First-principles data

| compound | system | functional | remark | core-level Zr 3d5/2 binding-energy shift (relative to the substrate's own line) [eV] | initial-state part of the Zr 3d5/2 shift (relative to the substrate's own line) [eV] | final-state (screening) part of the Zr 3d5/2 shift (relative to the substrate's own line) [eV] |
|---|---|---|---|---|---|---|
| pristine monoclinic ZrO2(-111) | surface Zr atom (bonded to 5 O, and to O of the adsorbate; 1.1 Å below the adsorbate-free surface's top heavy atom) beside intact adsorbed CF3COOH, 0.75 nm⁻² coverage | r²SCAN ΔSCF on r²SCAN+rVV10 geometries | its lab check passed, but had no case like this; at best metastable, as a reacted form is lower; a bond of the surface opens; less sure for a transition metal in a compound | -0.06 | -0.22 | 0.16 |